DFT results

With RPBE//r²SCAN+rVV10, we obtain for the reaction Hf* + 4 F* + 4 SiH4(g) → HfH4(g) + 4 SiH3F(g) at the added Hf atom (originally bonded to 6 F) on HfF4(100) with one added HfF4 unit (1.52 nm^2 surface supercell) (remark: r2SCAN+rVV10 missed its lab check on which materials etch) an overall energy of reaction per atom etched of 4.92 eV.